Computed values

Within PET-OMat-S (machine-learned potential), Ru3Ni [#71] is found to have a formation energy of 0.32 eV/atom. Ba2AgInO4 [P4/mmm] was studied in r2SCAN meta-GGA (remark: doubtful: it includes the strain energy of another functional's geometry), where its formation energy equals -2.03 eV/atom. PtAg5 [#164] was studied in DFT (PBEsol), where its formation energy equals -0.01 eV/atom. Within MACE-MPA-0 (machine-learned potential), ordered Zr0.5Ti0.5N [#166] is found to have a formation energy of -1.71 eV/atom. AlBAsSb [#25] was studied in r2SCAN meta-GGA, where its formation energy equals 0.09 eV/atom. PdCuSn8 [#21] was studied in TPSS (remark: doubtful: it includes the strain energy of another functional's geometry), where its formation energy equals -0.17 eV/atom. Within PBE+U, K2Mn4Zn2O7 [#136] is found to have a formation energy of -1.81 eV/atom. Within DFT (PBEsol), RbMg4LaAs4 [#10] is found to have a formation energy of -0.80 eV/atom. Within revPBE+D3(BJ), AuCuIn2 [#164] is found to have a formation energy of -0.01 eV/atom. KNa3NiO3 [#9] was studied in PBE+U, where its formation energy equals -1.35 eV/atom. Within LAK, GaBNAs [P3m1] (remark: doubtful: it includes the strain energy of another functional's geometry) is found to have a formation energy of 0.29 eV/atom. Pb3HgVP4 [#215] was studied in DFT (PBE) (remark: doubtful: it includes the strain energy of another functional's geometry), where its formation energy equals 0.17 eV/atom. CaCdMo2O8 [#82] was studied in DFT (PBE) (remark: doubtful: it includes the strain energy of another functional's geometry), where its formation energy equals -2.08 eV/atom. Sc2LaAlO6 [R3] was studied in DFT (PBE), where its formation energy equals -3.25 eV/atom. In7P5As2 [R3m] was studied in MACE-MPA-0 (machine-learned potential), where its formation energy equals -0.23 eV/atom. HfNb [#221] was studied in PW91 (remark: doubtful: it includes the strain energy of another functional's geometry), where its formation energy equals 0.12 eV/atom. Within DFT (PBE), Pb2ZrSnO6 [#38] (remark: doubtful: it includes the strain energy of another functional's geometry) is found to have a formation energy of -1.93 eV/atom. Within r2SCAN meta-GGA, ordered Hf0.25Ti0.75Si2 [#38] is found to have a formation energy of -0.54 eV/atom. Within MACE-MPA-0 (machine-learned potential), Ir2NiSi6 [#71] is found to have a formation energy of -0.47 eV/atom. GaAlAsSb [#160] was studied in PET-OMat-S (machine-learned potential), where its formation energy equals -0.26 eV/atom. Within DFT (PBE), TlGaSeTe [#5] is found to have a formation energy of -0.27 eV/atom. GaB3N2P2 [#160] was studied in vdW-DF-C09 (remark: doubtful: it includes the strain energy of another functional's geometry), where its formation energy equals -0.56 eV/atom. Eu3Sb5O12 [#217] was studied in MACE-MPA-0 (machine-learned potential), where its formation energy equals -2.10 eV/atom. HfZrWC [#187] was studied in r2SCAN meta-GGA, where its formation energy equals -0.26 eV/atom.